Calculated properties

Within a search for hops corrected in HSE06 (with a learned potential, which alone relaxed some or all structures), tetragonal LiMnO2 (ion: Li, by: vacancy, directions: 3) is found to have a HSE06 migration energy for three-dimensional vacancy-mediated Li diffusion of 0.21 eV.
Within a search for hops corrected in HSE06 (with a learned potential, which alone relaxed some or all structures), cubic Al1 F8 Li5 (space group P4_332) (ion: Li, by: vacancy, directions: 3) is found to have a HSE06 migration energy for three-dimensional vacancy-mediated Li diffusion of 0.17 eV.